DFT results

r2SCAN+rVV10 predicts that Ti2Se3Te (space group P-6m2) (remark: without LO-TO splitting) has a highest zone-center phonon of 306 cm-1.

GGA-PBEsol predicts that Zr3GeO8 (space group I-42m) (+1% biaxial strain in the (110) plane) has a lowest optical phonon at the zone centre (negative if imaginary) of 124.2 cm⁻¹, a mean electronic relative permittivity of 5.253 and a long-wavelength refractive index (mean over directions) of 2.292.

HSE gives In4PN2Sb (space group P-4m2) a formation energy of 0.2 eV/atom.

GAM predicts that CaZnGe (space group P63/mmc) (remark: doubtful: it relaxed to a cell whose proportions differ from the given one's by over 8%) has a formation energy of -0.1 eV/atom.